{"formula": "Tl2Sc2ZrSe6", "sg": "C2/m", "xc": "r2SCAN+rVV10 shifted to the HSE06 gap", "n(589 nm) nearly ⊥ bc": 3.37, "index of refraction for b-polarized light (589 nm)": 3.44, "refractive index at 589 nm at 8° to the c axis": 3.49}
{"formula": "tetragonal C6H2Ag2N2O4", "sg": "P43", "xc": "r2SCAN+rVV10 shifted to the HSE06 gap", "lowest photon energy with direct absorption coefficient α_dir ≥ 1 μm⁻¹ [eV]": 2.88, "computed absorption onset relative to the band gap [eV]": 0.06, "lowest photon energy with direct absorption coefficient α_dir ≥ 10 μm⁻¹ [eV]": 3.56, "α_direct at λ = 589 nm [per μm]": 0.00, "ideal solar cell efficiency for a 0.5 μm thick absorber with direct absorption only [%]": 5.8}
{"formula": "orthorhombic La3Pd4As4", "sg": "Immm", "xc": "r2SCAN", "remark": "metallic, and in good metals electrons carry most of the heat", "K/G": 2.26, "longitudinal sound velocity [km/s]": 4.46, "S-wave velocity VS [km/s]": 2.35, "average elastic wave velocity vm [km/s]": 2.63, "Debye temperature TD [K]": 282, "κL,min [W/m·K]": 0.66}
{"formula": "orthorhombic CuNiMnS4", "sg": "Imma", "xc": "r2SCAN", "net magnetic moment μ [Bohr magnetons per atom]": 0.28}
{"formula": "cubic La3Au3Bi4", "sg": "I-43d", "xc": "r2SCAN+rVV10", "electron effective mass [mₑ]": 0.21}
{"formula": "monoclinic ZnGe(PO4)2", "sg": "C2/m", "xc": "r2SCAN shifted to the HSE06 gap", "index of refraction for b-polarized light (589 nm)": 1.70, "RI at 589 nm (vibration direction 32° from a)": 1.72, "refractive index at 589 nm at 35° to the c axis": 1.74}
{"formula": "Ba3In2Sn7", "sg": "R-3m", "xc": "r2SCAN", "Sn 5s orbital occupancy per atom": 1.6, "normalized first moment of the occupied Sn 5s projected density of states about EF [eV]": -6.93, "Sn 5p orbital occupancy per atom": 2.8, "normalized first moment of the occupied Sn 5p projected density of states about EF [eV]": -2.76}
{"formula": "monoclinic IrH2Br6", "sg": "C2/c", "xc": "HSE06", "size of the largest magnetic moment inside any iridium atomic sphere [Bohr magnetons]": 0.51, "size of the largest magnetic moment inside any bromine atomic sphere [Bohr magnetons]": 0.10}
{"formula": "hexagonal GdFe4B", "sg": "P6/mmm", "xc": "r2SCAN", "Vzz(B) [×10²¹ V/m²]": -0.64, "boron electric field gradient (EFG) asymmetry parameter": 0.00, "B quadrupolar coupling magnitude [MHz]": 0.629, "highest nuclear quadrupole resonance frequency of boron [MHz]": 0.314}
{"formula": "orthorhombic ordered Ta0.5Nb1.5Ga", "sg": "Cmmm", "xc": "r2SCAN", "Ga quadrupolar coupling magnitude [MHz]": 7.53, "highest nuclear quadrupole resonance frequency of gallium [MHz]": 3.77}
{"formula": "monoclinic La5Rh2O12", "sg": "C2/m", "xc": "r2SCAN", "ΔE_hull [meV/atom]": 0.0, "cohesion energy [eV per atom]": 6.19, "density [g/cc]": 6.26}
{"formula": "Pd3Pt2In", "sg": "P21/m", "xc": "r2SCAN", "Vzz(In) [×10²¹ V/m²]": 1.74, "indium electric field gradient (EFG) asymmetry parameter": 0.54, "In quadrupolar coupling magnitude [MHz]": 32.5, "highest nuclear quadrupole resonance frequency of indium [MHz]": 5.28}
{"formula": "MgAg2In", "sg": "P4/mmm", "xc": "r2SCAN", "optical reflectivity R at 450 nm [%]": 78, "optical reflectivity R at 550 nm [%]": 71, "optical reflectivity R at 633 nm [%]": 71, "optical reflectivity R at 650 nm [%]": 70}
{"formula": "Ag3P2O7", "sg": "Imma", "xc": "r2SCAN", "mean Bader effective charge QB of Ag [e]": 0.85, "mean Bader effective charge QB of P [e]": 3.85, "mean Bader effective charge QB of O [e]": -1.47}
{"formula": "hexagonal LiPrSn", "sg": "P63mc", "xc": "r2SCAN", "worst-axis resistivity scaling figure of merit ρ0 × λ [×10⁻¹⁶ Ω m²]": 90.6}
{"formula": "trigonal HfTi2C3", "sg": "P-3m1", "xc": "r2SCAN", "worst-axis resistivity scaling figure of merit ρ0 × λ [×10⁻¹⁶ Ω m²]": 25.2}